Simulation summary

compound; system; theory; remark; ⁶⁷Zn NQCC (C_Q) [MHz]; asymmetry parameter of the nuclear quadrupole interaction
amorphous InGaZnO4 (a-InGaZnO4); "Zn atom (with a share of the trapped electrons; neighbours O at 2.01, 2.01 and 2.26 Å; nearest metal Zn at 2.44 Å; 2.42 Å from the defect) at an O vacancy (charge 0; the missing O was bonded to 1 Ga and 2 Zn; nearest metals Zn at 1.8 Å, Zn at 2.4 Å, Ga at 3.5 Å, Zn at 3.6 Å and Zn at 3.6 Å)"; HSE06 on r²SCAN geometries; "such values missed their lab check; a learned potential made the glass; it may ionize in a larger cell; includes a lasting rearrangement of the glass"; 23.7; 0.32